First-principles data

formula  space group  system  method  result
W2B  I4/mcm  -  vdW-DF-cx  density of states within about 0.4 eV of the Fermi level 0.551 states/eV per atom
Ag₇Au₄Sb  C2/m  neutral silver vacancy (site 3 of 4), cell size N_atoms = 36  r2SCAN+D3(BJ)-ATM  density of states within about 0.4 eV of the Fermi level 0.254 states/eV per atom
MnS₂Zr₆  P31m  neutral argon interstitial, cell size N_atoms = 27  PBEsol  density of states within about 0.4 eV of the Fermi level 0.802 states/eV per atom; largest spin moment on one atom 0.000 μB
Al₅GeIn₆P₁₀Sb₂  Cm  well-separated dopants  r²SCAN  density of states within about 0.4 eV of the Fermi level 0.111 states/eV per atom
Al₁₀CoNi₃Ti₂  Amm2  -  rMS-RPBEl  density of states within about 0.4 eV of the Fermi level 0.356 states/eV per atom
LaRh4Ge2  P42/mnm  neutral La vacancy, 28-atom cell  r2SCAN+SOC  density of states within about 0.4 eV of the Fermi level 0.641 states/eV per atom
LaPdCuSn2  Cmme  Co substituting for Pd, 1 in 6  r²SCAN  density of states within about 0.4 eV of the Fermi level 0.441 states/eV per atom
Ag₃La₄Pd  Pmm2  -  HISS  density of states within about 0.4 eV of the Fermi level 0.753 states/eV per atom